compound	system	functional	mean static permittivity (at fixed strain)	lowest principal static permittivity (at fixed strain)	middle principal static permittivity (at fixed strain)	highest principal static permittivity (at fixed strain)
lanthanum and tantalum co-doped Hf0.5Zr0.5O2, monoclinic P21/c polymorph, 6.25% and 6.25% of cation sites respectively	stress-free, one quasi-random Hf14Zr14La2Ta2O64 cell	HSE06	20.0	16.5	20.6	22.8
monoclinic (P21/c) Hf0.5Zr0.5O2 with Al on 12.5% of the cation sites, Si on 6.25% of the cation sites and compensating vacancies on 3.12% of the O sites	stress-free, one quasi-random Hf13Zr13Al4Si2O62 cell	HSE06	16.9	15.2	17.6	18.0